When Na2Li2TaNb3Te8 (Cm, monoclinic) is calculated with DFT-PBEsol, the volume is 23.3 Å³ per atom.
When a Mg2B(010) slab (C2/m, monoclinic) (9.4 Å film) is calculated with HSE12s (remark: doubtful: it includes the strain energy of another functional's geometry), the surface energy is 1.25 J m-2.
We ran SevenNet-l3i5 (machine-learned potential) on a tellurium-on-selenium substitution (Te_Se) in YTlSSe (P63mc, hexagonal) (1 in 8) and found that its ΔE_sub is 0.71 eV.
When Y4HfCN4 (I4/m, tetragonal) is calculated with GAM, the volume is 14.5 Å³ per atom.
When a silicon-on-bismuth substitution (Si_Bi) (4-fold site) in Ba2Pd4SbBi3 (C222, orthorhombic) (1 in 9) is calculated with hybrid DFT (HSE06), the mean density of states in a window of roughly ±0.4 eV centred on E_F is 0.415 states/eV per atom.
We ran hybrid DFT (HSE06) on Al7P4Sb3 (R3) and found that its calculated band gap is 1.88 eV.
When an atomically thin sheet of Li2PtBr6 (P-31m, trigonal) (2 layers) is calculated with HSE12s, the IP is 8.05 eV.
When a neutral missing aluminum atom (V_Al) (site 2 of 2) in In4GaAl2As7 (R3m, rhombohedral) (42-atom cell) is calculated with DFT (r2SCAN) (remark: doubtful), the net spin magnetisation per cell is 0.111 μB and the maximum site-projected spin moment is 0.017 μB.
We ran AK13 on neutral antisite Cu on the B sublattice in triclinic CuB2SnO6 (P-1) (30 atoms/cell) and found that its net spin magnetisation per cell is 3 μB and its maximum site-projected spin moment is 0.714 μB.
When a RbAg3Te2(110) slab (C2/m, monoclinic) (13.0 Å film) is calculated with HISS+SOC, the calculated band gap is 1.60 eV.
When a neutral missing tellurium atom (V_Te) (site 2 of 2) in Co2PdNiTe6 (R3, rhombohedral) (30-atom cell, from the pure elements) is calculated with DFT (r2SCAN) (remark: doubtful: it relaxed to a cell whose proportions differ from the given one's by over 8%), the formation enthalpy is 1.51 eV.
We ran DFT-PBEsol on In5PAs4 (I4/mmm, tetragonal) and found that its mean density of states in a window of roughly ±0.2 eV centred on E_F is 0.536 states/eV per atom, its shear modulus (VRH average) is 33.51 GPa, its E_Hill is 87.26 GPa, its stiffness matrix element C11 is 120.7 GPa, its stiffness matrix element C12 is 66.88 GPa and its stiffness matrix element C13 is 32.31 GPa.
When an indium-on-thallium substitution (In_Tl) (site 1 of 2) in NaLaTl2I6 (R3, rhombohedral) (12.5% In) is calculated with Hartree-Fock (remark: doubtful: the k-points may have missed a band edge, or a crossing of bands), the calculated widest DOS gap near the Fermi level E_F is 9.610 eV and the calculated HOMO-LUMO energy gap ΔE_HL is 9.610 eV.
We ran MVS on a BaSbAs(11-20) slab (P3m1, trigonal) (14.4 Å film) and found that its mean density of states in a window of roughly ±0.2 eV centred on E_F is 0.430 states/eV per atom.
When a Zr2TiNbN4(110) slab (P4mm, tetragonal) (11.1 Å film) is calculated with vdW-DF3-opt2 (remark: doubtful: it includes the strain energy of another functional's geometry), the surface energy is 1.56 J m-2.
We ran DFT (r2SCAN) on neutral interstitial hydrogen (H_i) in HfCo4Zn8 (C2/m, monoclinic) (26-atom cell, from the pure elements) and found that its formation enthalpy is 0.04 eV.